r²SCAN+rVV10 gives polar orthorhombic (Pca21) HfO2 with Y on 12.5% of the cation sites and compensating vacancies on 3.12% of the O sites ((111) film at +2% biaxial strain, one quasi-random Hf28Y4O62 cell, uniform polarization reversal through the tetragonal structure) (remark: this method missed its lab check; real films switch at far lower fields) an intrinsic coercive field for forward switching, from the steepest slope of the energy path of 5.7 MV/cm and an Ec,int from the path's maximum slope, backward direction of 2.5 MV/cm.

HSE06 gives a nearest-neighbor V_Y–N_O pair in C-type Y2O3 (charge -3, spin 1/2, on the Y site with 6 O at a mean 2.28 Å, about C1 symmetry, nucleus: N with 3 Y at 2.22 to 2.31 Å, part of the defect and with the most spin) an integrated p spin density inside the atomic PAW sphere of 0.520 electrons.

PBEsol on r²SCAN geometries gives an extra Ti atom in amorphous Al3O3N (charge +1, Fermi level at mid-gap, mean over cells' lowest sites) (remark: not checked against measurements; a learned potential made the glass; charge or spin leaves the guest in some cells) a solution energy relative to bulk Ti of 0.91 eV and a solution energy relative to a free titanium atom of -4.92 eV.

GGA-PBEsol predicts that Zr at the Σ13 (31-40)[0001] STGB in hcp Ru (1 solute atom per 0.83 nm²) (remark: the same calculation in r2SCAN missed its lab check) has an E_seg,min (from a bulk Ru substitutional site, negative if bound) of -1.88 eV.

r²SCAN-D4//ωB97X-D3(BJ) predicts that the gas-phase ligand-exchange reaction InF3 + BCl3 → InClF2 + BCl2F (remark: not checked against measurements) has a heat of reaction ΔH at 298 K of -120.0 kJ mol⁻¹.

r²SCAN predicts that the Ag_Ti defect in Pb2ZrTiO6 in R3m, rhombohedral (remark: this charge state isn't settled) has a nearest-neighbor Ag-O distance (charge state -1) of 2.12 Å and an Ag displacement from the ideal lattice site, charge state -1 of 0.09 Å.

rev-vdW-DF2//r²SCAN+rVV10 gives the etch step SF4(g) → F (on 1 Mg) + SF3 (on 2 Mg and 1 O), with the surface's Mg-O parted (SF4 breaking its S-F bond) on bare (100) surface of MgO (cell area 1.41 nm²) (remark: not checked against measurements; a barrierless path may exist; the path starts from an adduct; the saddle covers only a later part of the step; the saddle covers only part of the step) a backward barrier of 0.10 eV.

r²SCAN+rVV10 gives the reaction Si-N + CH3OH → Si-OCH3 + H-N of one molecule with one Si-N bond in amorphous SiBCN containing 8 atomic percent hydrogen (modeled as Si28B24N54C8H10) (mean of representative bonds, n = 3) (remark: barely checked against measurements; the glass is a bond-switching model; this glass's gap and easiest reactions may be those of defects; probably about 0.2 eV too low, to judge by coupled cluster on molecules; many such bonds gave no path; at some sites the attacked bond doesn't fully break) a saddle-point energy (isolated molecule + pristine glass taken as zero) of 2.67 eV and an activation barrier ΔE‡ referenced to the molecule's most stable precursor state at the bond of 2.79 eV.

HSE06 gives Hf migration by the interstitial mechanism in monoclinic ZrO2 in P21/c (path: the lowest for long-range travel along one line, charge +2) (remark: a rival form or path lies close; not checked against measurements) an activation volume for migration (positive when the barrier increases with pressure) of 5.8 Å^3, a slope of migration energy vs. tensile biaxial strain in the (001) plane of -56 meV/% and a change in migration barrier per unit tensile strain, uniaxial stress along [100] of 73 meV/%.

rev-vdW-DF2 predicts that a bilayer of H-MoSTe (Te-Mo-S from the bottom) on H-MoSTe (S-Mo-Te from the bottom) in AbA AcA stacking (registry given bottom first, anions in caps) (remark: not checked against measurements; sensitive to the choice of valence shells) has a ΔE_tot w.r.t. AbA BaB stacking of 85.47 meV per unit cell and a perpendicular distance between facing atomic planes of neighbouring layers of 4.141 Å.

HSE06 predicts that interstitial O in the near-interface region of the Al2O3/GaN(0001) system (0.0 Å into the GaN from interface 2, the N face, (000-1), of GaN against Al2O3, bonded to 3 Ga at charge +2, bonded to 3 Al at charge -2) (remark: one site in one model; a metastable level; includes a wider rearrangement of the stack; the defect moves or rebonds away from this site; its depth differs with its charge; this method missed its lab check) has an ET,vert(+2→+1) − EV(GaN) of 2.64 eV, a Franck-Condon shift in the final state of the +2 → +1 charge transition of 0.89 eV, an ET,vert(+1→+2) − EV(GaN) of 0.87 eV, a Franck-Condon shift in the final state of the +1 → +2 charge transition of 0.88 eV and a mass-weighted displacement ΔQ between charge states +2 and +1 of 2.1 amu^½ Å.

ωB97M-V//r²SCAN+rVV10 predicts that the reaction Zr* + F* + SiCl4(g) → ZrCl* + SiFCl3(g) at a top Zr atom (originally bonded to 6 F; already out on the surface, 6.4 Å from its lattice site) on fluorinated m-ZrO2(-111) with 18.0 F/nm² (rebuilt surface geometry, in-plane cell area 1.33 nm²) (remark: not checked against measurements; the surface has many rebuilt forms, and lower ones may exist; the surface is metastable, as it has a lower form) has a ligand uptake energy (negative = exothermic) of -0.29 eV.

HSE06 gives a nearest-neighbor F_O–F_O pair in α-quartz GeO2 (spin-1/2 center with charge -1 and roughly C1 symmetry) (remark: this charge is never the stable one) a N↑ − N↓ summed over all F atoms of 0.05 electrons, a N↑ − N↓ summed over all Ge atoms of 0.62 electrons and a N↑ − N↓ summed over all O atoms of 0.33 electrons.

r²SCAN on r²SCAN+rVV10 geometries gives the adsorbed product of the step O-MoF5* + H2O → O-MoF4(OH)* + HF (earlier: MoF6 binds at O-H and loses F as HF) on amorphous InGaZnO4 with 6.9 OH groups/nm² (coverage 0.86 × 10¹⁴ cm⁻²) (remark: one small patch, and a learned potential made the glass; the surface is metastable, as it has a lower form; the product may have lower forms) an adsorbate-induced VL shift vs. the surface before adsorption of 0.46 eV.

r²SCAN-D4//rev-vdW-DF2 gives gaseous AgC5F6HN2 in the saturated vapor over solid Ag3(C5HF6N2)3 (C5HF6N2 has SMILES FC(F)(F)c1cc(C(F)(F)F)[n-]n1) (molecular crystal, sp. gr. P-1, Z_prim = 2, one ordered configuration of the disordered crystal) (remark: the same calculation in rev-vdW-DF2 missed its lab check on differences between like compounds; melting and decomposition are ignored; this method overstates metal-organics' vapor pressures, on average over tenfold; a very soft mode may overstate the entropy and pressure) an amount fraction at the temperature at which the equilibrium vapour pressure is 1 Torr of 4.2e-14.

HSE06 predicts that Bi on Si's site in Si2N2O in Cmc21 (charge 0, spin 1/2, about C1 symmetry, nucleus: Si with 1 O at 1.63 Å and 3 N at 1.72 to 1.73 Å, 1.63 Å from the atom with the most spin) (remark: the isotropic part lacks core polarization) has a ²⁹Si A-tensor principal component of least magnitude of 13.6 MHz, an intermediate-magnitude principal value of the ²⁹Si hyperfine tensor of 16.4 MHz and a largest-magnitude principal component of A(²⁹Si) of 16.5 MHz.

harmonic transition-state theory on r²SCAN+rVV10//rev-vdW-DF2 gives *N2H4 → *NH2NH + *H on CO*-precovered Ir(111), 7.8 CO* nm⁻² (surface cell area 1.03 nm²) (remark: the same calculation in rev-vdW-DF2 missed its lab check on clean surfaces' barriers; the layer rearranges into a higher form than its reference, and a lower one may exist; any barrier to entering the layer is left out) a log10 of the probability of reaction per impinging gas molecule at 300 °C, provided the layer does not block it of 0.0.

HSE06 ΔSCF on r²SCAN+rVV10 geometries predicts that a Ru atom (in a molecule with no bond to the surface; bonded to 7 C) of intact adsorbed tricarbonyl(2,3-dimethylbutadiene)ruthenium on hydroxylated α-Al2O3(0001) slab carrying 15.3 bridging OH groups per square nanometer of surface (coverage 0.73 × 10¹⁴ cm⁻²) (remark: its lab check passed, but had no case like this; its calibration, in a metal, may not carry over; less sure for a transition metal in a compound) has a binding energy Eb of the ruthenium 3d5/2 level with respect to the vacuum level of the surface without adsorbates (calibrated to one measured line) of 286.02 eV.

rev-vdW-DF2 gives the reaction Cu(hfac)* + H* → Cu* + Hhfac* on Al/Cu-terminated η2-CuAl(001) (axes b < c < a) (Hhfac: hexafluoroacetylacetone (enol), hfac: hexafluoroacetylacetonate) (remark: this method puts whole depositions too far uphill) a ΔE_rxn (species adsorbed separately) of 0.43 eV.

RPBE ΔSCF on r²SCAN+rVV10 geometries predicts that a surface Ti atom (bonded to 5 N, and to C of the adsorbate; 0.1 Å below the adsorbate-free surface's top heavy atom) beside the adsorbed product of the step W(CO)6 → W(CO)5* + CO* on bare TiN(100) surface (coverage 0.86 × 10¹⁴ cm⁻²) (remark: its lab check passed, but had no case like this; the program warned about the relaxation's electronic state; the product may have lower forms) has a XPS chemical shift of Ti 2p3/2 from the substrate component of -0.09 eV.

r²SCAN ΔSCF gives an O atom (bonded to 3 Hf at 1.99 to 2.04 Å; 2.5 Å from the defect's centre; 4.7 Å into the amorphous HfO2 from the electrode's outer plane) at an O vacancy (3.8 Å into the amorphous HfO2 from the electrode's outer plane) in a stack of Ti3AlC(001)/a-HfO2/Ti3AlC(001) stack (remark: atoms' shifts narrowly missed their lab check; one small model of the interface; the stack's own moments are left out) a ΔEB(O 1s) relative to the same atom in the defect-free system of -0.17 eV.

RPBE-D3//r²SCAN+rVV10 gives H2 on α-cristobalite SiO2(101) with 4.9 F/nm² (undissociated, 0.61 molecules/nm²) (remark: not checked against measurements) an E_ads (negative for stable adsorption) of -0.09 eV.

DD-r²SCAN gives a nearest-neighbor V_As–Zn_Ga pair in GaAs (μ_tot(q = +1) = 1 μB, μ_tot(q = 0) = 0 μB, q = 0 in a metastable atomic configuration) (remark: one charge is never the lowest (negative U); one vibration describes it poorly; such values missed their lab check) an effective mode energy in charge state +1, one-dimensional +1/0 configuration coordinate of 9 meV, a HR factor, q = 0, starting at the q = +1 geometry of 57, an effective mode energy in charge state 0, one-dimensional +1/0 configuration coordinate of 12 meV and a luminescence band width at 0 K for capture of an electron by the defect with charge +1 of 0.14 eV.

r²SCAN+rVV10 gives the reaction CH3* + H* → CH4(g) (recombinative desorption) at two bonded surface atoms (Al-CH3 and As-H) on otherwise uncovered AlAs(110) (cell area 1.36 nm²) a μz(TS) − μz(initial surface) per cell with z pointing out of the surface of 0.06 e Å and a change in slab dipole per cell along the outward normal from before to after the step, once any volatile product has left of -0.04 e Å.